Simulation summary

PBEsol on rescaled r2SCAN geometries run on tetragonal titanium trialuminide (TiAl3) [I4/mmm, No. 139], P_i defect, p(PH3) = p(H2) = 1 bar, assuming no compound formation (remark: not checked against measurements) finished: common logarithm of the equilibrium P-to-host atom ratio in solid solution at 100 °C = -16.2, common logarithm of the equilibrium P-to-host atom ratio in solid solution at 400 °C = -8.8, common logarithm of the equilibrium P-to-host atom ratio in solid solution at 800 °C = -5.2
r2SCAN run on tetragonal AlTiN2 [I4_1/amd, No. 141], P_i defect, host N forced off its site and replaced there by P, exposed to 1 bar PH3 + 1 bar H2, compound formation suppressed (remark: not checked against measurements; the small cell strains the interstitial, raising its energy) finished: common logarithm of the equilibrium P-to-host atom ratio in solid solution at 100 °C = -102.4, common logarithm of the equilibrium P-to-host atom ratio in solid solution at 400 °C = -56.6, common logarithm of the equilibrium P-to-host atom ratio in solid solution at 800 °C = -35.2
RPBE on rescaled r2SCAN geometries run on hexagonal titanium (Ti) [P6_3/mmc, No. 194], P–vacancy complex, vacancies in thermal equilibrium, P2 partial pressure of 1 bar, neglecting compound formation (remark: not checked against measurements; beyond the dilute limit, so only a formal value) finished: common logarithm of the equilibrium P-to-host atom ratio in solid solution at 100 °C = 25.5, common logarithm of the equilibrium P-to-host atom ratio in solid solution at 400 °C = 12.2, common logarithm of the equilibrium P-to-host atom ratio in solid solution at 800 °C = 6.2